According to GFN1-xTB (tight binding), Sn7Ge4Si in P3m1 (+2.4% biaxial strain in the (0001) plane, other dimensions held) has an elastic strain energy of 11.96 meV/atom and a ⟨σ_∥⟩ (tension positive) of 2.727 GPa.
According to PET-OMat-S (machine-learned potential), GeS2 in I-42d (+3% biaxial strain in the (001) plane, other dimensions held) has an elastic strain energy of 4.503 meV/atom and a ⟨σ_∥⟩ (tension positive) of 0.887 GPa.
According to PET-OMat-S (machine-learned potential), BaCa2SeO6 in R-3 (+2% biaxial strain in the (0001) plane, other dimensions held) has an elastic strain energy of 8.337 meV/atom and a ⟨σ_∥⟩ (tension positive) of 4.237 GPa.
At the PET-OMat-S (machine-learned potential) level, Bi2HfBa in R-3m, no. 166 (+1% biaxial strain in the (0001) plane) shows an elastic strain energy of 1.273 meV/atom and a ⟨σ_∥⟩ (tension positive) of 0.577 GPa.
According to DFT (r2SCAN), SnCa2Se2S in Imm2, no. 44 (+0.75% biaxial strain in the (001) plane) has an elastic strain energy of 0.951 meV/atom and a ⟨σ_∥⟩ (tension positive) of 0.784 GPa.
According to DFT (r2SCAN), ordered Ga0.5Al0.5Sb in P3m1, no. 156 (+2% uniaxial strain along [0001]) has an elastic strain energy of 3.934 meV/atom and a stress along the uniaxial loading direction (positive for tension) of 2.186 GPa.
According to DFT-PBEsol, Al3P2Sb in I-4m2 (-1% biaxial strain in the (001) plane) has an elastic strain energy of 1.600 meV/atom and a ⟨σ_∥⟩ (tension positive) of -1.116 GPa.
According to DFT (LDA), ordered Mg0.5Cd0.5O in R-3m, no. 166 (+2% biaxial strain in the (0001) plane) has an elastic strain energy of 7.868 meV/atom and a ⟨σ_∥⟩ (tension positive) of 5.672 GPa.
According to r2SCAN+rVV10, Bi4SeTe5 in R-3m (+0.8% uniaxial strain along [1-100]) has an elastic strain energy of 0.357 meV/atom and a stress along the uniaxial loading direction (positive for tension) of 0.426 GPa.
According to DFT-PBEsol, cubic barium zirconate in Pm-3m, no. 221 (+4.5% shear strain between [110] and [001]) has an elastic strain energy of 7.894 meV/atom and a shearing stress of 3.849 GPa.
According to SOGGA, skutterudite iridium triantimonide (-0.8% biaxial strain in the (111) plane) has an elastic strain energy of 2.059 meV/atom and a ⟨σ_∥⟩ (tension positive) of -1.675 GPa.
At the rev-vdW-DF2 level, PbF4 (lead tetrafluoride) in I4/mmm, no. 139 (+0.5% biaxial strain in the (001) plane) shows an elastic strain energy of 0.436 meV/atom and a ⟨σ_∥⟩ (tension positive) of 1.048 GPa.
According to DFT (r2SCAN), Cs3RbLi2P2 in Pm (-3% uniaxial strain along [100]) has an elastic strain energy of 0.769 meV/atom and a stress along the uniaxial loading direction (positive for tension) of -0.244 GPa.
According to DFT-PBEsol, stannite HgCu2GeS4 in I-42m, no. 121 (+0.5% biaxial strain in the (110) plane) has an elastic strain energy of 0.415 meV/atom and a ⟨σ_∥⟩ (tension positive) of 0.680 GPa.
At the MEAM (force field) level, B1 aluminum nitride (+0.5% biaxial strain in the (001) plane) shows an elastic strain energy of 0.684 meV/atom and a ⟨σ_∥⟩ (tension positive) of 2.524 GPa.
At the DFT-PBEsol level, Al3B2As5 in Imm2, no. 44 (+1.5% biaxial strain in the (100) plane) shows an elastic strain energy of 5.637 meV/atom and a ⟨σ_∥⟩ (tension positive) of 3.145 GPa.
According to PET-OMAD-S (machine-learned potential), rhombohedral BiBa2SbO6 (-1% biaxial strain in the (0001) plane) has an elastic strain energy of 2.022 meV/atom and a ⟨σ_∥⟩ (tension positive) of -2.055 GPa.
According to PET-MAD-S 1.6 (machine-learned potential), AlSrNaH6 in F-43m, no. 216 (+1.5% shear strain between [001] and [110]) has an elastic strain energy of 0.173 meV/atom and a shearing stress of 0.405 GPa.
At the SevenNet-l3i5 (machine-learned potential) level, scheelite hafnium germanate (-1.2% biaxial strain in the (001) plane) shows an elastic strain energy of 4.163 meV/atom and a ⟨σ_∥⟩ (tension positive) of -5.297 GPa.
At the DFT (LDA) level, ferroelectric LiTaO3 in R3c (+3% uniaxial strain along [0001]) shows an elastic strain energy of 6.359 meV/atom and a stress along the uniaxial loading direction (positive for tension) of 7.100 GPa.
At the DFT-PBEsol level, SiO2 in P21/c (-1.5% biaxial strain in the (100) plane) shows an elastic strain energy of 0.305 meV/atom.
According to r2SCAN+D3(BJ), Ra2AsI in R-3m, no. 166 (-3% uniaxial strain along [11-20], other dimensions held) has an elastic strain energy of 6.109 meV/atom and a stress along the uniaxial loading direction (positive for tension) of -1.475 GPa.
According to DFT-PBEsol, CdZnSSe in Cm, no. 8 (+0.5% biaxial strain in the (001) plane) has an elastic strain energy of 0.303 meV/atom and a ⟨σ_∥⟩ (tension positive) of 0.412 GPa.
At the PET-OMAD-S (machine-learned potential) level, chalcopyrite cadmium germanium arsenide (+3.6% shear strain between [001] and [110]) shows an elastic strain energy of 3.479 meV/atom and a shearing stress of 1.237 GPa.
At the DFT-PBEsol level, B3 beryllium telluride (-1% uniaxial strain along [001]) shows an elastic strain energy of 0.541 meV/atom and a stress along the uniaxial loading direction (positive for tension) of -0.757 GPa.
According to DFT-PBEsol, CuAgSb in F-43m, no. 216 (-3% biaxial strain in the (001) plane) (remark: doubtful) has an elastic strain energy of 9.254 meV/atom.
According to PET-OMat-S (machine-learned potential), ZnInAlS4 in I-4 (+1.5% biaxial strain in the (100) plane) has an elastic strain energy of 1.850 meV/atom and a ⟨σ_∥⟩ (tension positive) of 0.846 GPa.
At the DFT (r2SCAN) level, Be5MgS2Te4 in P3m1, no. 156 (+3% uniaxial strain along [0001]) shows an elastic strain energy of 7.702 meV/atom and a stress along the uniaxial loading direction (positive for tension) of 3.794 GPa.
According to DFT-PBEsol, SnSi3 in Cm (+3% biaxial strain in the (001) plane) has an elastic strain energy of 18.34 meV/atom and a ⟨σ_∥⟩ (tension positive) of 4.073 GPa.
According to DFT (r2SCAN), CsBeBrCl2 in Cc (-1.2% uniaxial strain along [100]) has an elastic strain energy of 0.270 meV/atom and a stress along the uniaxial loading direction (positive for tension) of -0.239 GPa.
According to EAM (force field), Mg2Pb3 in R-3m (+2.4% shear strain between [0001] and [11-20]) (remark: doubtful: it relaxed to a cell whose proportions differ from the given one's by over 8%) has an elastic strain energy of 0.573 meV/atom and a shearing stress of 0.282 GPa.
At the rVV10 level, ordered GaSe0.5S0.5 in R3m, no. 160 (-0.5% uniaxial strain along [1-100]) shows an elastic strain energy of 0.160 meV/atom and a stress along the uniaxial loading direction (positive for tension) of -0.428 GPa.